the osmium–bismuth neutral-atom pair in isolation (lowest-energy state found, zero impact parameter, as a function of c.m. collision energy) was studied in scalar-relativistic Hartree-Fock (remark: not checked against measurements), where its classical turning point at 300 eV equals 1.056 Å, its classical turning point at 1000 eV equals 0.798 Å and its classical turning point at 3000 eV equals 0.599 Å. Within LAK on r2SCAN geometries, a Zn atom (bonded to 4 O at 1.89 to 2.12 Å) in reduced-density amorphous InGaZnO4 (ρ = 4.75 g cm⁻³) (non-defective cell, melt-quench realization 1) (remark: such values missed their lab check; a learned potential made the glass) is found to have a ⁶⁷Zn quadrupole coupling constant (C_Q) of 24.5 MHz. Zn incorporated on the Ga sublattice in zinc-blende GaSb (dopant-favourable growth limit, (Δμ_Zn, Δμ_Ga) = (0, -0.3) eV with respect to the elements) was studied in r2SCAN+rVV10 with HSE06 band edges (remark: an unsure finite-size correction; not checked against measurements), where its defect formation energy of the -1 charge state for E_F at the valence band edge equals 0.31 eV and its formation energy ΔE_f with the Fermi level at the center of the bandgap equals -0.13 eV. Within HSE06 on r2SCAN+rVV10 geometries, Pca2_1 Hf0.5Zr0.5O2:(Al,Si) with 6.25% Al and 3.12% Si on the cation sublattice and 1.56% charge-compensating V_O on the O sublattice (zero stress, single Zr15Hf14Al2SiO63 SQS, homogeneous polarization switching via Pbcm, O ions crossing the cation planes) (remark: not checked against measurements; the polar phase is strongly distorted) is found to have a barrier height for polarization switching of 177.4 meV per formula unit. an adlayer of atomic N on Si-terminated Mo5Si3(110) (1.01 nm² cell) was studied in rev-vdW-DF2 (remark: not checked against measurements; the surface itself rearranges), where its average formation energy per adsorbate at a coverage of 14.9 nm⁻², relative to gas-phase N2 equals -0.77 eV and its average formation energy per adsorbate at a coverage of 17.9 nm⁻², relative to gas-phase N2 equals -0.66 eV. HfCl4 adsorbed on a full inhibitor layer of acetic acid (bound by AcOH + OH* → C2H3O2* + H2O; 4.1 per nm²), less one molecule per cell, on amorphous MoO3 with 4.1 OH per nm² (a model of molybdenum's native oxide) (1.46 nm² cell) was studied in r2SCAN+rVV10 (remark: not checked against measurements; a better pose may have been missed; a structure isn't fully relaxed; one patch of a glass that a learned potential made; the reference layer relaxed to a lower form), where its adsorption energy of the intact molecule, negative when bound equals -1.09 eV. Within RPBE at r2SCAN's lattice, a defect pair of substitutional Au and an interstitial O atom in diamond cubic Si (space group Fd-3m) (charge 0, Cs symmetry, local vibrational mode: the highest of 2, an asymmetric Si-O-Si stretch) is found to have a harmonic wavenumber for a supercell of 64 lattice sites with single-k-point sampling of 1037 1/cm. A Si-on-Hf antisite in HfSiO4 (space group I41/amd) (charge -1, spin 1/2, about C1 symmetry, nucleus: O with 1 Si at 1.60 Å and 1 Hf at 2.15 Å, 2.41 Å from the atom with the most spin) was studied in PBEsol on HSE06 geometries, where its ¹⁷O hyperfine coupling (A_xx + A_yy + A_zz)/3 equals -88.6 MHz, its axial component of the ¹⁷O hyperfine tensor, (A∥ − A_iso)/2 equals -7.99 MHz, its ¹⁷O NQCC equals 2.54 MHz and its Voronoi spin population of the atom equals 0.068 electrons.